Computed values

| Formula | Symmetry | Case | Method | Remark | Resonant frequency of phonon–defect scattering [THz] |
|---|---|---|---|---|---|
| wurtzite AlN | P63mc | Pd on Al's site, neutral, 3 unpaired electrons | r2SCAN + T-matrix | not checked against measurements; leaves out scattering by the defect's spin or reorientation | 3.3 |
| hexagonal GaN | - | point defect Be_Ga, charge -1 | HSE06 (partly with r2SCAN force constants) + T-matrix | not checked against measurements; the defect's scattering is probably a little low; a weak resonance can come from the cell's size | 7.9 |
| 4H-SiC | - | point defect W_i, 4H polytype, neutral | PBEsol (partly with r2SCAN force constants) + T-matrix | not checked against measurements; from a small supercell, whose images affect the defect strongly; the force constants are rough | 4.1 |
| diamond (C) | - | point defect Si_i, neutral, 2 unpaired electrons | r2SCAN + T-matrix | not checked against measurements; leaves out scattering by the defect's spin or reorientation | 9.2 |
| MgO | Fm-3m | point defect Hf_Mg, charge +2 | r2SCAN + T-matrix | not checked against measurements; the defect's scattering is probably a little low; a weak resonance can come from the cell's size | 3.8 |
| zinc-blende AlAs | F-43m | Cu on Al's site, charge -2 | PBEsol (partly with r2SCAN force constants) + T-matrix | not checked against measurements; the defect's scattering is probably a little low; a weak resonance can come from the cell's size | 1.9 |
| zinc-blende GaAs | F-43m | H on As's site, charge -2, H relaxed off the site, like an interstitial beside a vacancy | HSE06 (partly with r2SCAN force constants) + T-matrix | not checked against measurements; the defect's scattering is probably a little low; a weak resonance can come from the cell's size; from a small supercell, whose images affect the defect strongly; rough, as an atom is too loosely held to be harmonic | 0.60 |
| BN | F-43m | point defect Cu_i, charge -1 | PBEsol (partly with r2SCAN force constants) + T-matrix | not checked against measurements; the defect's scattering is probably a little low; a weak resonance can come from the cell's size; from a small supercell, whose images affect the defect strongly | 5.2 |
| zinc-blende InAs | F-43m | vacancy on In's site, charge -3 | HSE06 (partly with r2SCAN force constants) + T-matrix | not checked against measurements; the defect's scattering is probably a little low; a weak resonance can come from the cell's size; from a small supercell, whose images affect the defect strongly; a lower structure may have been missed; this charge state may not be the stable one | 2.5 |
| zinc-blende BP | - | point defect Mo_B, charge +1, 2 unpaired electrons | PBEsol (partly with r2SCAN force constants) + T-matrix | not checked against measurements; leaves out scattering by the defect's spin or reorientation; from a small supercell, whose images affect the defect strongly | 2.8 |
| corundum (Al2O3) | - | point defect Sn_Al, charge +1 | r2SCAN + T-matrix | not checked against measurements; the defect's scattering is probably a little low; a weak resonance can come from the cell's size | 4.8 |
| α-Ga2O3 | R-3c | Hf on Ga's site, charge +1 | r2SCAN + T-matrix | not checked against measurements; the defect's scattering is probably a little low; a weak resonance can come from the cell's size | 3.0 |